Computed values

Q: What does r²SCAN+rVV10 give for a t-HfO₂ (100) slab in vacuum (P42/nmc, 8 cation layers) (Miller indices refer to a 3.6 × 3.6 × 5.2 Å cell, 2×1 supercell, clean surfaces) (remark: not checked against measurements; the film left that phase as it relaxed, and what it became depends on the search)?
A: The mean cation Bader charge in cation layer 1 (counted from the surface, mean of both faces) is 2.60 e, the mean cation Bader charge in cation layer 2 (counted from the surface, mean of both faces) is 2.63 e, the mean cation Bader charge in cation layer 3 (counted from the surface, mean of both faces) is 2.64 e and the mean cation Bader charge in cation layer 4 (counted from the surface, mean of both faces) is 2.65 e.

Q: What does r²SCAN+rVV10 give for a freestanding (001)-oriented Hf₀.₅Zr₀.₅O₂ thin film 6 cation layers thick, cut from the ferroelectric orthorhombic Pca2_1 phase (c as the polar axis, Hf layers alternating with Zr layers, 26 Å² surface cell with 3 H₂O added to each side and 1 H⁺ removed from the positive side and placed on the negative side) (remark: not checked against measurements)?
A: The mean cation Bader charge in cation layer 1 (counted from the polarization's positive face) is 2.68 e, the mean cation Bader charge in cation layer 2 (counted from the polarization's positive face) is 2.67 e, the mean cation Bader charge in cation layer 3 (counted from the polarization's positive face) is 2.67 e, the mean cation Bader charge in cation layer 4 (counted from the polarization's positive face) is 2.67 e, the mean cation Bader charge in cation layer 5 (counted from the polarization's positive face) is 2.67 e and the mean cation Bader charge in cation layer 6 (counted from the polarization's positive face) is 2.69 e.

Q: What does r²SCAN+rVV10 give for a freestanding (110)-oriented ZrO₂ thin film 8 cation layers thick, cut from the ferroelectric orthorhombic Pca2_1 phase (polar c axis, optimized in-plane lattice constants, as-cut surface areas used, unpassivated) (remark: not checked against measurements)?
A: The mean cation Bader charge in cation layer 1 (counted from the surface, mean of both faces) is 2.59 e, the mean cation Bader charge in cation layer 2 (counted from the surface, mean of both faces) is 2.67 e, the mean cation Bader charge in cation layer 3 (counted from the surface, mean of both faces) is 2.68 e and the mean cation Bader charge in cation layer 4 (counted from the surface, mean of both faces) is 2.68 e.